DFT results

r2SCAN+rVV10 gives the reaction OH(surface) + HCl(g) → Cl(surface) + H2O(g) on Ge(100)-(2×1), with one OH and one H on each dimer, and every OH on the same side of the row, after replacing 2.3 OH per nm² by Cl (1.28 nm² cell) (remark: this method missed its lab check on metals) a mean ΔE$_{rxn}$ from zero up to this coverage of -0.61 eV and a mean reaction energy between 1.6 nm⁻² and this coverage of -0.60 eV.
HSE gives a Nb-on-Hf substitution next to a N-on-O substitution (Nb$_{Hf}$–N$_{O}$) in monoclinic hafnium(IV) oxide in P2$_1$/c, #14 (charge -1, spin 1/2, on the O site with 4 Hf at a mean 2.20 Å, about C1 symmetry, nucleus: Nb with 6 O at 2.05 to 2.26 Å and 1 N at 2.12 Å, part of the defect and with the most spin) (remark: transition-metal guests' couplings missed their lab check; the orbital term is left out, and may be large) an axial part (A∥ − A$_{iso}$)/2 of the niobium-93 hyperfine tensor of -102 MHz.